Computed values

r2SCAN predicts that Nb3C4 in Pm-3m has a volume of 12.3 Å³ per atom.
r²SCAN+rVV10 predicts that 4H-silicon carbide has a density of 3.23 g/cm³, an energy above competing phases of -323 meV/atom and a cohesive energy of 6.59 eV/atom. As measured, it has a density of 3.2 g/cm³ (4H). As measured, SiC (phase not stated) has a cohesive energy of 6.15 eV per atom.
r2SCAN predicts that trigonal Ca1 O6 Sn1 W1 in P312 has a density of 6.06 g/cm³, an energy above competing phases of 136 meV/atom and a cohesive energy of 5.78 eV/atom.
r2SCAN gives hexagonal C1 S1 Ti2 in P6_3/mmc a formation energy of -1.43 eV per atom.